Formula & Symmetry & Case & Method & Distance from the In atom to its nearest neighbour, As (charge 0) [Å] & Displacement of the In atom from the lattice site (charge 0) [Å] \\
\hline
Al$_8$SbAs$_7$ & F$\bar{4}$3m & In at the Al position (In$_\text{Al}$), site 16e of an ordered alloy, 4 As neighbours, ⟨d⟩ = 2.48 Å & HSE06 & 2.61 & 0.02 \\